{"compound": "CsCl-type TiRu", "system": "Ag-on-Ti substitution, substitution level 1/16", "method": "r²SCAN+SOC", "D(E) averaged from about 0.4 eV below to about 0.4 eV above EF [states/eV per atom]": 0.332}
{"compound": "RbTlI2(11-20) surface", "space_group": "R3m", "system": "film 14.7 angstroms in thickness", "method": "r2SCAN", "electron affinity (EA) [eV]": 1.97}
{"compound": "Sc5AuCu4(110) surface", "space_group": "P4/mmm", "system": "film 9.2 angstroms in thickness", "method": "HSE06", "D(E) averaged from about 0.2 eV below to about 0.2 eV above EF [states/eV per atom]": 0.676}
{"compound": "tetragonal SrTiO3", "space_group": "I4/mcm", "system": "C-on-O substitution (4-fold site), substitution level 1/24", "method": "SOGGA", "substitutional energy [eV]": 8.81}
{"compound": "Fe2PtNi(100) surface", "space_group": "I-4m2", "system": "film 5.5 angstroms in thickness", "method": "HSEsol", "remark": "doubtful: it includes the strain energy of another functional's geometry", "specific surface energy [J m-2]": 2.22}
{"compound": "HfVMo14", "space_group": "Cmmm", "system": "neutral vacancy on the Mo sublattice (site 2 of 6), 32-site supercell", "method": "r2SCAN", "avg. 1NN radial relaxation around the defect (+ outward, − inward) [Å]": -0.021, "maximum change in position of a host atom [Å]": 0.036}
{"compound": "SrMgAgAl2", "space_group": "Imm2", "method": "PBEsol", "enthalpy of formation [eV per atom]": -0.23}
{"compound": "ordered Ba0.5Sr0.5", "space_group": "P6_3/mmc", "system": "neutral Sr-on-Ba antisite defect, 36-atom host supercell, Ba-rich regime", "method": "HSE06", "remark": "doubtful: it includes the strain energy of another functional's geometry", "ΔEf [eV]": -0.03}